Simulation summary

InSnSiOx glass (In:Sn:Si = 74:15:11); r2SCAN with HSE06's shift (remark: a learned potential made the glass); refractive index at 633 nm 2.049
HfMgLaOx glass (Hf:Mg:La = 42:39:19); r2SCAN+rVV10 (remark: a learned potential made the glass); mass per unit volume 6.842 g/cm^3; Young modulus 121 GPa; mean coordination of the cations 5.71; bond length averaged over all bonds 2.153 Å; formation energy relative to the pure elements -3.47 eV atom⁻¹
non-crystalline Fe–Co–P (66 at.% Fe, 19 at.% Co and 15 at.% P); r²SCAN (remark: a learned potential made the glass); mass per unit volume 7.442 g/cm^3; mean coordination number (MCN) 12.4; bond length averaged over all bonds 2.559 Å; formation energy relative to the pure elements -0.0685 eV atom⁻¹
amorphous As24Ga6Te46.2S23.8; HSE06 (remark: a learned potential made the glass); calculated E_gap (excl. tail states) 1.51 eV
SiCaBYOx glass (Si:Ca:B:Y = 50:26:13:11); r2SCAN+rVV10 (remark: a learned potential made the glass); mass per unit volume 2.943 g/cm^3; Young modulus 70.8 GPa; mean coordination of the cations 4.75; bond length averaged over all bonds 1.978 Å; formation energy relative to the pure elements -3.15 eV atom⁻¹
amorphous Hf44Ti37La19 oxide; r²SCAN (remark: a learned potential made the glass); dielectric constant κ (static) 21.7
amorphous Al29Si27Mg23K21 oxide; r2SCAN with HSE06's shift (remark: a learned potential made the glass); calculated optical gap E_opt from Tauc extrapolation 5.46 eV; refractive index at 633 nm 1.555
SiLaZnOx glass (Si:La:Zn = 56:32:12); r²SCAN (remark: a learned potential made the glass); dielectric constant κ (static) 11.3
TiTaSiZrOx glass (Ti:Ta:Si:Zr = 45:34:11:10); r2SCAN with HSE06's shift (remark: a learned potential made the glass); calculated optical gap E_opt from Tauc extrapolation 4.32 eV; refractive index at 633 nm 2.146
amorphous Hf79La21 oxide; r2SCAN+rVV10 (remark: a learned potential made the glass); mass per unit volume 8.699 g/cm^3; Young modulus 133 GPa; mean coordination of the cations 6.52; bond length averaged over all bonds 2.201 Å; formation energy relative to the pure elements -3.76 eV atom⁻¹
amorphous B53Mg47 oxynitride with 32% N; r2SCAN with HSE06's shift (remark: a learned potential made the glass); calculated optical gap E_opt from Tauc extrapolation 5.29 eV; refractive index at 633 nm 1.701
amorphous Hf70Al18Sc12 oxide; r2SCAN with HSE06's shift (remark: a learned potential made the glass); calculated optical gap E_opt from Tauc extrapolation 5.59 eV; refractive index at 633 nm 2.050
amorphous In62Mg29Ga9 oxide; r2SCAN+rVV10 (remark: a learned potential made the glass); mass per unit volume 5.888 g/cm^3; Young modulus 116 GPa; mean coordination of the cations 5.27; bond length averaged over all bonds 2.103 Å; formation energy relative to the pure elements -2.06 eV atom⁻¹
ZrZnNbOx glass (Zr:Zn:Nb = 58:25:17); r2SCAN+rVV10 (remark: a learned potential made the glass); mass per unit volume 5.470 g/cm^3; Young modulus 134 GPa; mean coordination of the cations 6.04; bond length averaged over all bonds 2.088 Å; formation energy relative to the pure elements -3.13 eV atom⁻¹
Ge–As–Sb–Te glass (32 at.% Ge, 11 at.% As, 19 at.% Sb and 38 at.% Te); r²SCAN (remark: a learned potential made the glass); dielectric constant κ (static) 25.8
indium aluminum gallium oxide glass (Al/(In+Al+Ga) = 0.16, Ga/(In+Al+Ga) = 0.14); r2SCAN+rVV10 (remark: a learned potential made the glass); mass per unit volume 6.165 g/cm^3; Young modulus 109 GPa; mean coordination of the cations 5.35; bond length averaged over all bonds 2.082 Å; formation energy relative to the pure elements -2.03 eV atom⁻¹
Ge–Si–Te glass (14 at.% Ge, 49 at.% Si and 37 at.% Te); r2SCAN with HSE06's shift (remark: a learned potential made the glass); refractive index at 1550 nm 3.827
titanium hafnium oxide glass (Hf/(Ti+Hf) = 0.45); r2SCAN+rVV10 (remark: a learned potential made the glass); mass per unit volume 6.704 g/cm^3; Young modulus 143 GPa; mean coordination of the cations 6.17; bond length averaged over all bonds 2.033 Å; formation energy relative to the pure elements -3.50 eV atom⁻¹
As–Se glass (39 at.% As and 61 at.% Se); r2SCAN with HSE06's shift (remark: a learned potential made the glass); refractive index at 1550 nm 2.952
amorphous Zr80Cu20; r²SCAN (remark: a learned potential made the glass); mass per unit volume 6.789 g/cm^3; mean coordination number (MCN) 12.2; bond length averaged over all bonds 3.090 Å; formation energy relative to the pure elements 0.0447 eV atom⁻¹
Ga–Ge–Se glass (8 at.% Ga, 26 at.% Ge and 66 at.% Se); a learned potential; density (d) 4.175 g/cm^3; atomic number density ρ_0 32.83 atoms/nm³; average CN 2.738
HfMgAlOx glass (Hf:Mg:Al = 74:19:7); r²SCAN (remark: a learned potential made the glass); dielectric constant κ (static) 17.7
silica glass; a learned potential; density (d) 2.175 g/cm^3; atomic number density ρ_0 65.40 atoms/nm³; average cation CN 4.001
Ge–Sb–Se glass (31 at.% Ge, 37 at.% Sb and 32 at.% Se); r2SCAN+rVV10 (remark: a learned potential made the glass); mass per unit volume 5.353 g/cm^3; Young modulus 32.3 GPa; mean coordination number (MCN) 3.06; bond length averaged over all bonds 2.631 Å; formation energy relative to the pure elements -0.00772 eV atom⁻¹
amorphous Si84Mg16 oxynitride with 30% N; r2SCAN with HSE06's shift (remark: a learned potential made the glass); calculated optical gap E_opt from Tauc extrapolation 5.52 eV; refractive index at 633 nm 1.668
InSiSnZnOx glass (In:Si:Sn:Zn = 52:26:12:10); r2SCAN with HSE06's shift (remark: a learned potential made the glass); calculated optical gap E_opt from Tauc extrapolation 2.81 eV; refractive index at 633 nm 1.916
In–Si–Te glass (12 at.% In, 20 at.% Si and 68 at.% Te); r²SCAN (remark: a learned potential made the glass); dielectric constant κ (static) 16.1
amorphous Si oxynitride with 27% N; r2SCAN+rVV10 (remark: a learned potential made the glass); mass per unit volume 2.531 g/cm^3; Young modulus 114 GPa; mean coordination of the cations 3.99; bond length averaged over all bonds 1.662 Å; formation energy relative to the pure elements -2.36 eV atom⁻¹
Zn-Ga-In-O glass (cation ratio Zn:Ga:In = 80:14:6); r²SCAN (remark: a learned potential made the glass); dielectric constant κ (static) 12.5
ZrAlHfYOx glass (Zr:Al:Hf:Y = 47:31:11:11); r2SCAN with HSE06's shift (remark: a learned potential made the glass); calculated optical gap E_opt from Tauc extrapolation 5.41 eV; refractive index at 633 nm 2.015
amorphous Zn42Sn27Ge18Al13 oxide; r²SCAN (remark: a learned potential made the glass); dielectric constant κ (static) 13.2
InHfOx glass (In:Hf = 72:28); r2SCAN with HSE06's shift (remark: a learned potential made the glass); refractive index at 633 nm 2.100